Computed values

formula, space group, method, remark, formation energy [eV per atom]
BeCd₃Se₂Te₂, "Cmm2, no. 35", LDA, -, -0.42
InAl₅As₃Sb₃, "P3m1, no. 156", PBEsol, -, -0.21
Zn₅CdS₄Te₂, "Cm, no. 8", WC, doubtful: it includes the strain energy of another functional's geometry, -0.58
Li₃GdAs₂ (lithium gadolinium arsenide), "P3̄m1, no. 164", PBEsol, -, -1.02
TiAlO₃ (titanium aluminum oxide), "R3̄, no. 148", r2SCAN, -, -3.18
Li₂ZnSnS₂Se₂, "C2, no. 5", LDA, doubtful: it includes the strain energy of another functional's geometry, -0.87
CaLaZn3In, P3m1, vdW-DF2, -, -0.42
BaNb₂O₆ (barium niobium oxide), "Pbam, no. 55", LAK, doubtful: it includes the strain energy of another functional's geometry, -3.07
AlPbO₃ (aluminum lead oxide), "P3̄1m, no. 162", LAK, doubtful: it includes the strain energy of another functional's geometry, -2.09
AgTl₂TaO₄ (silver thallium tantalum oxide), "Cm, no. 8", TPSS, doubtful: it includes the strain energy of another functional's geometry, -1.43
Au₂HgSiSe₄, "I4̄2m, no. 121", PET-OMat-S (machine-learned potential), -, -0.14
PN₂F₅, "P1, no. 1", SevenNet-l3i5+D3(BJ) (machine-learned potential), doubtful: it relaxed to a cell whose proportions differ from the given one's by over 8%, -1.95